compound & symmetry & system & method & remark & result \\
\hline
Ni$_3$InSn$_2$ & P6/mmm & under biaxial strain of -3% in the (0001) plane & HSE & - & N(E) within ~0.2 eV of E$_F$ 0.232 states/eV per atom; ΔE vs. the undeformed cell 25.25 meV atom⁻¹; direction-averaged in-plane stress σ$_{ip}$ (positive for tension) -8.582 GPa \\
Cu$_3$Sn & P6$_3$/mmc & strained +1.5% in shear between [1-100] and [11-20] & r²SCAN & doubtful & N(E) within ~0.2 eV of E$_F$ 0.277 states/eV per atom \\